Calculated properties

r²SCAN predicts that As at the Ga site near the cation-terminated In0.5Ga0.5As(001) interface with Al2O3 on top (3.1 Å into the In0.5Ga0.5As from interface 1, the upper cation-terminated (001) face of In0.5Ga0.5As against Al2O3, at a site bonded to 4 As) (remark: one site in one model; one charge is only metastable; the defect moves or rebonds away from this site; the same calculation in HSE06 missed its lab check) has a transition level above valence band of In0.5Ga0.5As (+1/0) of 0.26 eV.